Computed values

CaZrIr in P4/nmm, tetragonal by DFT-r2SCAN -> ε1 at 633 nm -1.1, imaginary dielectric function ε2(633 nm) 11
CuAu4Ge in C2/m by DFT-r2SCAN -> lightness (L*) 84, colour parameter a* 1, yellowness (b*) 3, chroma C* 3
C14H14BrF3O2 in P-1, triclinic by r2SCAN+rVV10 shifted to the HSE06 gap -> direct absorption onset at α = 1 μm⁻¹ 5.05 eV, calculated absorption threshold measured from the band-gap energy 0.27 eV, direct absorption onset at α = 10 μm⁻¹ 5.31 eV, direct-transition absorption coefficient α(589 nm) 0.00 per μm, photovoltaic efficiency limit of a 0.5 μm film from direct optical transitions 0.0 %
RbVO(P2O7) in P2_1/c, monoclinic by DFT-r2SCAN -> stiffness coefficient c11 115 GPa, stiffness coefficient c12 22.3 GPa, stiffness coefficient c13 12.6 GPa, stiffness coefficient c22 65.7 GPa, stiffness coefficient c23 10.4 GPa, stiffness coefficient c33 37.3 GPa
LuNiP in P63/mmc by DFT-r2SCAN (remark: metallic, and in good metals electrons carry most of the heat) -> B/G ratio 1.95, speed of sound (longitudinal) 5.05 km/s, transverse wave speed cT 2.78 km/s, vm 3.10 km/s, TD 368 K, κph,min 0.94 W/(m K)
Rb2Au2SnS4 in P-1, triclinic by r2SCAN+rVV10 -> cell volume per atom 28.2 Å³ per atom
Sc8PdAg2 in C2/m by DFT-r2SCAN -> shear elastic modulus 34.0 GPa, tensile modulus 88.5 GPa, Poisson ratio 0.30, crystallographic density Dx 4.71 g/cm³, bulk modulus B 74.0 GPa, AU 0.44
HoCo12B6 in R-3m, rhombohedral by DFT-r2SCAN -> DOS at EF 0.59 per eV per atom